Simulation summary

When YMg$_{11}$Ni (C2/m) is calculated with DFT-r2SCAN, the states at the Fermi level is 0.53 per eV per atom.
When HfFe$_4$P$_{12}$ (Im$\bar{3}$) is calculated with DFT-r2SCAN, the states at the Fermi level is 0.051 per eV per atom.
We ran DFT-r2SCAN on RuCuP (Pmn21) and found that its states at the Fermi level is 0.21 per eV per atom.
We ran DFT-r2SCAN on YNb$_2$Ni$_9$ (R$\bar{3}$m) and found that its states at the Fermi level is 0.93 per eV per atom.